Task: estimate the rev-vdW-DF2 result for O2 dissociation (O2* → 2 O*) on Rh(111) with 1.3 preadsorbed acac ligands per nm² (1.57 nm² cell, acac: acetylacetonate) (remark: this method missed its lab check on clean surfaces' barriers).
Answer: activation barrier relative to the adsorbed reactant 0.05 eV and reverse barrier height, Eb,rev, from products at infinite separation on the surface 2.70 eV

Q: What does RPBE//rev-vdW-DF2 give for CH3C(C)CH(a) → CH3CC(a) + CH(a) on the molybdenum (110) surface?
A: The activation barrier relative to the adsorbed reactant is 0.55 eV.

Q: What does rev-vdW-DF2 give for the reaction CCC(CH2)CO* → CH2CCC* + CO* on Ru(10-15) (remark: this method missed its lab check)?
A: The activation barrier relative to the adsorbed reactant is 0.94 eV.